DFT results

r²SCAN+D3(BJ) run on post-titanite CaGe2O5, Au atom occupying a Ca lattice site, 1 out of 4 finished: M_tot per cell = 1 μB, maximum site-projected spin moment = 0.545 μB